## a-C:H (36 at.% H, C₉₆H₅₄), reaction C=C + HCl → C(Cl)-CH of one molecule with one C=C bond, at one 1.34 Å bond picked for a low transition state, with the attacked C bonded to 3 C, and the double bond's other C to 1 H and 2 C at angles of 119° and 126° to the bond, with the molecule beside it, before it reacts
r2SCAN+rVV10 results
remark: the glass is a bond-switching model
Bader effective charge of the C being attacked: -0.16 e
Bader charge of the double bond's other C: -0.01 e
atoms-in-molecules (AIM) net charge of the molecule's chlorine: -0.43 e
Bader charge on the transferred H atom: 0.34 e